With r²SCAN, we obtain for a (121)-oriented MgCoGa surface (space group Imma, no. 74) an E_vac − E_F of 4.18 eV.
Calculations on the (210) surface of Zr4Ir (space group I4/m) with r2SCAN+rVV10 yield an E_vac − E_F of 4.06 eV.
Calculations on the (201) surface of CoSn (space group P213) (no spin) with GGA-PBEsol yield an E_vac − E_F of 4.49 eV.
Calculations on a (100)-oriented LiAuSe2 surface (space group C2/m, no. 12) with r2SCAN+rVV10 yield an E_vac − E_F of 5.58 eV.
Calculations on a (102)-oriented Fe5GeB2 surface (space group I4/mcm, no. 140) with r²SCAN yield an E_vac − E_F of 4.63 eV.
Calculations on the (210) surface of Hf2MoIn (space group Fm-3m) with r²SCAN yield an E_vac − E_F of 3.98 eV.
With r²SCAN, we obtain for a (100)-oriented Cu3Ti-type Cu3Sn surface an E_vac − E_F of 4.66 eV.
Calculations on the (130) surface of Nb3Ge (space group P42/n) with r²SCAN yield an E_vac − E_F of 3.92 eV.